Simulation summary

compound & case & method & remark & peak total electron-impact ionisation cross-section [Å²] & electron energy E$_{max}$ at peak ionization cross section [eV] \\
\hline
gaseous HfCl2(NEt2) & name: dichloro(diethylamido)hafnium & binary-encounter-Bethe (BEB) theory on G0W0 levels//ωB97X-D3(BJ) & not checked against measurements & 25.7 & 70 \\